Simulation summary

Crystal	System	Method	Remark	Total electron ionization cross section at 70 eV [Å²]	Total electron ionization cross section at 100 eV [Å²]	Total electron ionization cross section at 200 eV [Å²]	Total electron ionization cross section at 500 eV [Å²]	Total electron ionization cross section at 1000 eV [Å²]
gaseous AgO	name: silver monoxide	binary-encounter-Bethe (BEB) theory on Hartree-Fock orbitals with an ωB97M-V threshold	not checked against measurements; Hartree-Fock's electronic state may differ from DFT's	6.45	6.58	5.73	3.67	2.31
gaseous Ti(GeH3)Cl3	name: trichloro(germyl)titanium	binary-encounter-Bethe (BEB) theory on Hartree-Fock orbitals with an ωB97M-V threshold	not checked against measurements; Hartree-Fock's electronic state may differ from DFT's	16.2	15.6	12.1	6.98	4.20
gaseous ZnCl(NC4H8)	name: chloro(pyrrolidino)zinc	binary-encounter-Bethe (BEB) theory on Hartree-Fock orbitals with an ωB97M-V threshold	not checked against measurements	17.6	17.3	14.1	8.56	5.31
gaseous Rh(OH)2	name: dihydroxorhodium	binary-encounter-Bethe (BEB) theory on Hartree-Fock orbitals with an ωB97M-V threshold	not checked against measurements; Hartree-Fock's electronic state may differ from DFT's	8.18	8.36	7.22	4.55	2.84
gaseous InCl2(AsH3)	name: (arsine)dichloroindium	binary-encounter-Bethe (BEB) theory on Hartree-Fock orbitals with an ωB97M-V threshold	not checked against measurements	15.1	14.4	11.2	6.54	3.97
gaseous Ag(O2CH)	name: (formato)silver	binary-encounter-Bethe (BEB) theory on Hartree-Fock orbitals with an ωB97M-V threshold	not checked against measurements; Hartree-Fock's electronic state may differ from DFT's	9.80	10.0	8.67	5.50	3.44
gaseous TiH3	name: titanium trihydride	binary-encounter-Bethe (BEB) theory on Hartree-Fock orbitals with an ωB97M-V threshold	not checked against measurements; Hartree-Fock's electronic state may differ from DFT's; may be too high, from the shift of the highest orbital	6.97	6.44	4.83	2.75	1.65
gaseous SiOBr	name: bromooxosilicon	binary-encounter-Bethe (BEB) theory on Hartree-Fock orbitals with an ωB97M-V threshold	not checked against measurements	7.72	7.48	5.89	3.43	2.07
gaseous PtF	name: platinum monofluoride	binary-encounter-Bethe (BEB) theory on Hartree-Fock orbitals with an ωB97M-V threshold	not checked against measurements; its ionization threshold is unsure; Hartree-Fock's electronic state may differ from DFT's	7.21	7.27	6.19	3.88	2.42
gaseous MgH(iPr)	name: hydrido(isopropyl)magnesium	binary-encounter-Bethe (BEB) theory on Hartree-Fock orbitals with an ωB97M-V threshold	not checked against measurements	12.1	11.4	8.68	4.92	2.94
gaseous SiH3(SMe)	name: (methanethiolato)silane	binary-encounter-Bethe (BEB) theory on Hartree-Fock orbitals with an ωB97M-V threshold	not checked against measurements	10.8	10.2	7.69	4.33	2.58
gaseous Zn(CH2Ph)Cl	name: (benzyl)chlorozinc	binary-encounter-Bethe (BEB) theory on Hartree-Fock orbitals with an ωB97M-V threshold	not checked against measurements	20.4	19.9	16.0	9.68	5.98
gaseous BMe2(StBu)	name: (tert-butanethiolato)dimethylborane	binary-encounter-Bethe (BEB) theory on Hartree-Fock orbitals with an ωB97M-V threshold	not checked against measurements	21.7	20.9	16.4	9.47	5.71
gaseous Zn(NH2)	name: amidozinc	binary-encounter-Bethe (BEB) theory on Hartree-Fock orbitals with an ωB97M-V threshold	not checked against measurements	5.82	5.72	4.80	3.10	2.00
gaseous SiMe3(iPr)	name: isopropyltrimethylsilane	binary-encounter-Bethe (BEB) theory on Hartree-Fock orbitals with an ωB97M-V threshold	not checked against measurements	20.1	19.4	15.2	8.78	5.29
gaseous MgH(vinyl)	name: hydrido(vinyl)magnesium	binary-encounter-Bethe (BEB) theory on Hartree-Fock orbitals with an ωB97M-V threshold	not checked against measurements	8.59	8.01	6.00	3.37	2.00
gaseous BiCl	name: bismuth monochloride	binary-encounter-Bethe (BEB) theory on Hartree-Fock orbitals with an ωB97M-V threshold	not checked against measurements	8.35	7.63	5.54	3.04	1.79
gaseous ZnEt(CF3)	name: ethyl(trifluoromethyl)zinc	binary-encounter-Bethe (BEB) theory on Hartree-Fock orbitals with an ωB97M-V threshold	not checked against measurements	11.6	12.0	10.6	6.95	4.45
gaseous CH3I	name: iodomethane	binary-encounter-Bethe (BEB) theory on Hartree-Fock orbitals with an ωB97M-V threshold	not checked against measurements	8.57	7.92	5.85	3.25	1.93
gaseous IrHF	name: fluorohydridoiridium	binary-encounter-Bethe (BEB) theory on Hartree-Fock orbitals with an ωB97M-V threshold	not checked against measurements; Hartree-Fock's electronic state may differ from DFT's; a ground state's spin is unsure	7.45	7.45	6.25	3.87	2.40
gaseous InMe2(OCH2CF3)	name: dimethyl(2,2,2-trifluoroethoxo)indium	binary-encounter-Bethe (BEB) theory on Hartree-Fock orbitals with an ωB97M-V threshold	not checked against measurements	16.7	17.2	14.8	9.35	5.86
gaseous ZnPh2	name: diphenylzinc	binary-encounter-Bethe (BEB) theory on Hartree-Fock orbitals with an ωB97M-V threshold	not checked against measurements	27.9	27.1	21.8	13.1	8.04
gaseous InI2	name: indium diiodide	binary-encounter-Bethe (BEB) theory on Hartree-Fock orbitals with an ωB97M-V threshold	not checked against measurements	14.2	13.1	9.77	5.56	3.35
gaseous AgI	name: silver monoiodide	binary-encounter-Bethe (BEB) theory on Hartree-Fock orbitals with an ωB97M-V threshold	not checked against measurements; its ionization threshold is unsure; Hartree-Fock's electronic state may differ from DFT's	11.1	10.4	7.96	4.65	2.82
gaseous Sc(SiMe3)Cl2	name: dichloro(trimethylsilyl)scandium	binary-encounter-Bethe (BEB) theory on Hartree-Fock orbitals with an ωB97M-V threshold	not checked against measurements; Hartree-Fock's electronic state may differ from DFT's	21.8	20.9	16.2	9.30	5.59
gaseous ZnEt(NH2)	name: amido(ethyl)zinc	binary-encounter-Bethe (BEB) theory on Hartree-Fock orbitals with an ωB97M-V threshold	not checked against measurements	11.1	11.0	9.07	5.64	3.54
gaseous AlCl2	name: aluminium dichloride	binary-encounter-Bethe (BEB) theory on Hartree-Fock orbitals with an ωB97M-V threshold	not checked against measurements	9.15	8.62	6.50	3.66	2.18
gaseous SiCl(NHMe)	name: chloro(methylamido)silicon	binary-encounter-Bethe (BEB) theory on Hartree-Fock orbitals with an ωB97M-V threshold	not checked against measurements	11.3	10.9	8.40	4.83	2.90
gaseous Pt(OH)2	name: dihydroxoplatinum	binary-encounter-Bethe (BEB) theory on Hartree-Fock orbitals with an ωB97M-V threshold	not checked against measurements; its ionization threshold is unsure; Hartree-Fock's electronic state may differ from DFT's; a ground state's spin is unsure	8.61	8.75	7.47	4.67	2.90
gaseous SnCl3(OPh)	name: trichloro(phenoxo)tin	binary-encounter-Bethe (BEB) theory on Hartree-Fock orbitals with an ωB97M-V threshold	not checked against measurements	24.7	24.1	19.1	11.2	6.76
gaseous Ge(OEt)2	name: diethoxogermanium	binary-encounter-Bethe (BEB) theory on Hartree-Fock orbitals with an ωB97M-V threshold	not checked against measurements	16.5	16.3	13.2	7.82	4.76
gaseous ReOCl3	name: trichlorooxorhenium	binary-encounter-Bethe (BEB) theory on Hartree-Fock orbitals with an ωB97M-V threshold	not checked against measurements; Hartree-Fock's electronic state may differ from DFT's	13.8	13.6	11.0	6.53	3.98